When C replacing O, plus added H, near the interface of an amorphous HfO₂ layer on amorphous InGaZnO₄ (0.9 Å into the amorphous InGaZnO4 from interface 1) is calculated with TASK (remark: one site in one model; the glass itself may hold the carrier; includes a wider rearrangement of the stack; an unsure charge correction; the same calculation in HSE06 missed its lab check), the ε(+5/+3) − E_VBM, a-InGaZnO₄ is 2.06 eV.
We ran TASK on Zn_Si near the interface of an a-SiO₂ layer on a-InGaZnO₄ (model #2) (1.6 Å into the amorphous SiO2 from interface 2, at a site bonded to 4 O) (remark: one site in one model; one charge is only metastable; includes a wider rearrangement of the stack; not converged with the cell's size; the same calculation in HSE06 missed its lab check) and found that its ε(-1/-2) − E_VBM, a-InGaZnO₄ is -0.12 eV.
We ran r2SCAN on V_Al + H near the interface of a-Al₂O₃ on a-InGaZnO₄ (1.8 Å into the amorphous Al2O3 from interface 1) (remark: one site in one model; a metastable level in HSE06; the glass itself may hold the carrier; the passivant doesn't stay bonded at the defect; its depth differs with its charge; the same calculation in HSE06 missed its lab check) and found that its ε(0/-1) − E_VBM, a-InGaZnO₄ is 0.50 eV.